DFT results

At the r2SCAN meta-GGA level, a regular Ga-O bond near the interface of amorphous SiO2 on β-Ga2O3(-201) (0.0 Å into the β-Ga2O3 from interface 1, total charge 0, reaction: Ga-O + HCl → Ga-Cl + H-O) (remark: one path at one site in one model; the bonds that change differ from those named; only H's modes are counted; not checked against measurements) shows a ZPE correction to the forward barrier (H) of -0.083 eV, a zero-point correction to the forward migration or reaction barrier for ²H of -0.059 eV, a change in reverse barrier height due to zero-point energy, H case of -0.173 eV, a ZPVE correction to the reverse reaction barrier with D of -0.123 eV, a zero-point vibrational energy (ZPVE) correction to the energy of reaction, with H of 0.090 eV and a ZPE correction to the reaction energy (D) of 0.064 eV.
At the r2SCAN+rVV10 level, a regular O atom near the interface of amorphous Al$_{2}$O$_{3}$ on SnO(001) (2.6 Å into the amorphous Al2O3 from interface 2, total charge +1, reaction: O-H → H on another O, sought towards the channel's middle) (remark: one path at one site in one model; only H's modes are counted, with one too many at the saddle; not checked against measurements) shows a ZPE correction to the forward barrier (H) of -0.093 eV, a zero-point correction to the forward migration or reaction barrier for ²H of -0.066 eV, a change in reverse barrier height due to zero-point energy, H case of -0.079 eV, a ZPVE correction to the reverse reaction barrier with D of -0.056 eV, a zero-point vibrational energy (ZPVE) correction to the energy of reaction, with H of -0.014 eV and a ZPE correction to the reaction energy (D) of -0.010 eV.
According to r2SCAN meta-GGA, an O vacancy near the interface of SiO2 on Si0.75Ge0.25(001) strained to Si (0.9 Å into the Si0.75Ge0.25 from interface 1, total charge 0, reaction: Si-Si + HCl → Si-Cl + H-Si) (remark: one path at one site in one model; an end point may not be fully relaxed; more than one step, with one saddle converged; only H's modes are counted; not checked against measurements) has a ZPE correction to the forward barrier (H) of -0.098 eV, a zero-point correction to the forward migration or reaction barrier for ²H of -0.069 eV, a change in reverse barrier height due to zero-point energy, H case of -0.104 eV, a ZPVE correction to the reverse reaction barrier with D of -0.073 eV, a zero-point vibrational energy (ZPVE) correction to the energy of reaction, with H of 0.006 eV and a ZPE correction to the reaction energy (D) of 0.004 eV.
According to r2SCAN meta-GGA, a near-interface Ga dangling bond backed by three N, SiO$_{2}$ on the polar faces of GaN (0.7 Å into the GaN from interface 1, the Ga face, (0001), of GaN against SiO2, total charge 0, reaction: among the atoms of Ga-H + H′2, a step that breaks Ga-O, Ga-H and H-H and forms Ga-H and H-H) (remark: one path at one site in one model; a more direct path may be much lower; the products have a lower arrangement; only H's modes are counted, with one too many at the saddle; not checked against measurements) has a ZPE correction to the forward barrier (H) of -0.005 eV, a zero-point correction to the forward migration or reaction barrier for ²H of -0.003 eV, a change in reverse barrier height due to zero-point energy, H case of -0.056 eV, a ZPVE correction to the reverse reaction barrier with D of -0.040 eV, a zero-point vibrational energy (ZPVE) correction to the energy of reaction, with H of 0.052 eV and a ZPE correction to the reaction energy (D) of 0.037 eV.
According to r2SCAN meta-GGA, a Ge dangling bond (backed by two Ge and one O) near the interface of HfO2 on Ge(001) (0.4 Å into the Ge from interface 2, the lower (001) face of Ge against HfO2, total charge 0, reaction: Ge-H → H in one of that atom's back bonds) (remark: one path at one site in one model; only H's modes are counted; not checked against measurements) has a ZPE correction to the forward barrier (H) of -0.076 eV, a zero-point correction to the forward migration or reaction barrier for ²H of -0.053 eV, a change in reverse barrier height due to zero-point energy, H case of -0.035 eV, a ZPVE correction to the reverse reaction barrier with D of -0.025 eV, a zero-point vibrational energy (ZPVE) correction to the energy of reaction, with H of -0.040 eV and a ZPE correction to the reaction energy (D) of -0.028 eV.
At the r2SCAN meta-GGA level, a Ga DB backed by three As atoms near the GaAs(110)/HfO$_{2}$ interface (1.0 Å into the GaAs from interface 1, the upper (110) face of GaAs against HfO2, total charge 0, reaction: Ga• + H2O → Ga-OH + H) (remark: one path at one site in one model; the released atom ends up bonded, not free; may include a change elsewhere in the stack; the reactants have a lower arrangement; only H's modes are counted; not checked against measurements) shows a ZPE correction to the forward barrier (H) of -0.201 eV, a zero-point correction to the forward migration or reaction barrier for ²H of -0.142 eV, a change in reverse barrier height due to zero-point energy, H case of -0.044 eV, a ZPVE correction to the reverse reaction barrier with D of -0.031 eV, a zero-point vibrational energy (ZPVE) correction to the energy of reaction, with H of -0.157 eV and a ZPE correction to the reaction energy (D) of -0.111 eV.
At the r2SCAN meta-GGA level, an O vacancy near the interface of HfO$_{2}$/SiO$_{2}$ on Si(001) (1.6 Å into the amorphous HfO2 from interface 2, the first interface of SiO2 with HfO2, total charge 0, reaction: the O vacancy + H2 → 2 H on its cations) (remark: one path at one site in one model; a lower spin state wasn't relaxed; only H's modes are counted, with one too many at the saddle; not checked against measurements) shows a ZPE correction to the forward barrier (H) of -0.054 eV, a zero-point correction to the forward migration or reaction barrier for ²H of -0.038 eV, a change in reverse barrier height due to zero-point energy, H case of -0.034 eV, a ZPVE correction to the reverse reaction barrier with D of -0.024 eV, a zero-point vibrational energy (ZPVE) correction to the energy of reaction, with H of -0.020 eV and a ZPE correction to the reaction energy (D) of -0.014 eV.
According to r2SCAN meta-GGA, V_O near the a-La$_{2}$O$_{3}$/a-HfO$_{2}$ interface (0.5 Å into the amorphous La2O3 from interface 1, total charge 0, reaction: the O vacancy + H2 → 2 H on its cations) (remark: one path at one site in one model; the start was held apart, and is no minimum; the H2 is bound to the site; a doubtful saddle; no saddle lies above both ends; only H's modes are counted; not checked against measurements) has a ZPE correction to the forward barrier (H) of 0.000 eV, a zero-point correction to the forward migration or reaction barrier for ²H of 0.000 eV, a change in reverse barrier height due to zero-point energy, H case of 0.012 eV, a ZPVE correction to the reverse reaction barrier with D of 0.008 eV, a zero-point vibrational energy (ZPVE) correction to the energy of reaction, with H of -0.012 eV and a ZPE correction to the reaction energy (D) of -0.008 eV.